We ran DFT-r2SCAN on a vacant O site with 2 neighboring Hf exchanged for 2 La near the boundary between an amorphous HfO2 film and the underlying amorphous In2O3 (5.4 Å into the amorphous HfO2 from interface 1) (remark: one site in one model; a nearby site is lower; a lower state of another sort isn't counted; a lower structure may be missing; not checked against measurements) and found that its passivation reaction energy (negative if exothermic) exchanging atoms with double hcp La and hcp Hf (Fermi level at mid-gap of amorphous In2O3) is 1.96 eV.

When a vacant O site with 2 neighboring Hf exchanged for 2 La near the boundary between an amorphous HfO2 film and the underlying amorphous InGaZnO4 (0.0 Å into the amorphous HfO2 from interface 1) is calculated with DFT-r2SCAN (remark: one site in one model; includes a wider rearrangement of the stack; a lower structure may be missing; not checked against measurements), the passivation reaction energy (negative if exothermic) exchanging atoms with double hcp La and hcp Hf (Fermi level at mid-gap of amorphous InGaZnO4) is 3.14 eV.

When an O vacancy with 2 La in place of 2 Hf beside it near the interface of amorphous HfO2 on amorphous InGaZn4O7 (0.2 Å into the amorphous HfO2 from interface 1) is calculated with DFT-r2SCAN (remark: one site in one model; the defect moves or rebonds away from this site; a lower structure may be missing; not checked against measurements), the passivation reaction energy (negative if exothermic) exchanging atoms with double hcp La and hcp Hf (Fermi level at mid-gap of amorphous InGaZn4O7) is 4.80 eV.